| crystal | space group | system | functional | result |
|---|---|---|---|---|
| Ca₂SCl₂ | P3̄m1, No. 164 | - | optB88-vdW | lowest optical phonon at the zone centre (negative if imaginary) 93.27 cm⁻¹ |
| TiMo3C2N2 | I4/mmm | - | PET-MAD-S 1.6 (machine-learned potential) | lowest optical phonon at the zone centre (negative if imaginary) -255.9 cm⁻¹ |
| F (fluorine) | Fmmm, No. 69 | under 3 GPa pressure | HSE06+D3 | lowest optical phonon at the zone centre (negative if imaginary) -68.64 cm⁻¹ |
| NiAuPb2 | P-3m1 | -2.4% biaxial strain in the (10-10) plane | hybrid DFT (HSE06) | lowest optical phonon at the zone centre (negative if imaginary) 74.36 cm⁻¹ |
| Ta₂Nb₂AsN₃ | Pmm2, No. 25 | - | DFT-PBEsol | lowest optical phonon at the zone centre (negative if imaginary) 80.79 cm⁻¹ |
| LaAg₃Si | I4mm, No. 107 | - | DFT-PBEsol | lowest optical phonon at the zone centre (negative if imaginary) 52.71 cm⁻¹ |
| PtCu2Al | P4/mmm | - | DFT (LDA) | lowest optical phonon at the zone centre (negative if imaginary) 126.3 cm⁻¹ |
| BaCaBeSb₂ | Cmc2₁, No. 36 | under 0.5 GPa pressure | DFT-PBEsol | lowest optical phonon at the zone centre (negative if imaginary) 54.01 cm⁻¹ |
| Ta2Nb2CN | P3m1 | -1% biaxial strain in the (0001) plane | DFT (r2SCAN) | lowest optical phonon at the zone centre (negative if imaginary) 74.17 cm⁻¹ |
| Rb₂CaZnF₆ | Fm3̄m, No. 225 | fixed Rb₂CaCdF₆ cell | DFT (r2SCAN) | lowest optical phonon at the zone centre (negative if imaginary) 64.61 cm⁻¹; mean electronic relative permittivity 2.140; long-wavelength refractive index (mean over directions) 1.463; birefringence (extraordinary less ordinary index) 0.000 |
| Ba₅Bi₂OTe | P4/mmm, No. 123 | - | DFT (r2SCAN) | lowest optical phonon at the zone centre (negative if imaginary) -42.68 cm⁻¹ |
| IrPdO₄ | Cmmm, No. 65 | biaxial ε_∥ = +0.75%, (001) plane | DFT-PBEsol | lowest optical phonon at the zone centre (negative if imaginary) -126.8 cm⁻¹ |
| Zr₂InN | P6₃/mmc, No. 194 | +1.5% biaxial strain parallel to (0001), zero out-of-plane strain | DFT (r2SCAN) | lowest optical phonon at the zone centre (negative if imaginary) 63.50 cm⁻¹ |
| HfIr2Ga | I4/mmm | -0.8% biaxial strain in the (001) plane | PET-OMat-S (machine-learned potential) | lowest optical phonon at the zone centre (negative if imaginary) 115.7 cm⁻¹ |
| MgNb₂O₆ (magnesium niobate) | C2/m, No. 12 | - | MACE-MPA-0 (machine-learned potential) | lowest optical phonon at the zone centre (negative if imaginary) -97.91 cm⁻¹ |
| SnPb₃F₄Br₄ | Cm, No. 8 | +0.8% [010] uniaxial strain | rVV10 | lowest optical phonon at the zone centre (negative if imaginary) 32.65 cm⁻¹ |
| SnSb₂Te₄ | R3̄m, No. 166 | +2.4% biaxial strain parallel to (0001), zero out-of-plane strain | DFT (LDA) | lowest optical phonon at the zone centre (negative if imaginary) 34.62 cm⁻¹ |
| Sc₂Au₂CuAg | I4/mmm, No. 139 | - | hybrid DFT (HSE06) | lowest optical phonon at the zone centre (negative if imaginary) 45.97 cm⁻¹ |
| ZnSb₂Te | R3m, No. 160 | - | r²SCAN+D3(BJ) | lowest optical phonon at the zone centre (negative if imaginary) 36.21 cm⁻¹ |
| Ca₃PF₃ | P2₁/m, No. 11 | - | r²SCAN+D3(BJ)-ATM | lowest optical phonon at the zone centre (negative if imaginary) -99.20 cm⁻¹ |
| SnCd₄Se₅ | I4̄, No. 82 | +3% biaxial strain parallel to (001), zero out-of-plane strain | DFT-PBEsol | lowest optical phonon at the zone centre (negative if imaginary) 43.75 cm⁻¹; mean electronic relative permittivity 8.289; long-wavelength refractive index (mean over directions) 2.879 |
| Hg4Zn3Se2Te5 | R3m | +1.6% biaxial strain in the (11-20) plane | Stillinger-Weber (force field) | lowest optical phonon at the zone centre (negative if imaginary) 19.25 cm⁻¹ |
| Ca₂ScTaO₆ | P4/mmm, No. 123 | - | hybrid DFT (HSE06) | lowest optical phonon at the zone centre (negative if imaginary) -221.8 cm⁻¹ |
| Ba₂TlNbO₆ | I4/m, No. 87 | - | DFT-PBEsol | lowest optical phonon at the zone centre (negative if imaginary) 25.51 cm⁻¹; mean electronic relative permittivity 5.676; long-wavelength refractive index (mean over directions) 2.382; birefringence (extraordinary less ordinary index) 0.021 |